First-principles data

Crystal & System & Functional & Remark & Result \\
\hline
charge-compensated Sc-doped tetragonal HfO$_2$ (P42/nmc) with Sc on 6.25% of cation sites and vacancies on 1.56% of O sites & film constrained in plane to the (111) net of the polar phase, biaxially strained by +3%, own lowest-energy orientation, alloy modeled by one Hf$_{30}$Sc$_2$O$_{63}$ SQS & r2SCAN+rVV10 & the tetragonal cell is distorted, and is tetragonal only on average & average dynamical charge of Sc, Born (transverse) 3.85 e; average dynamical charge of Hf, Born (transverse) 5.15 e; average dynamical charge of O, Born (transverse) -2.57 e \\
charge-compensated Sc-doped tetragonal Hf$_{0.5}$Zr$_{0.5}$O$_2$ (P42/nmc) with Sc on 6.25% of cation sites and vacancies on 1.56% of O sites & film constrained in plane to the (001) net of the polar phase, biaxially strained by -1%, own lowest-energy orientation, alloy modeled by one Hf$_{15}$Zr$_{15}$Sc$_2$O$_{63}$ SQS & r2SCAN+rVV10 & - & average dynamical charge of Sc, Born (transverse) 3.97 e; average dynamical charge of Hf, Born (transverse) 5.28 e; average dynamical charge of Zr, Born (transverse) 5.39 e; average dynamical charge of O, Born (transverse) -2.67 e \\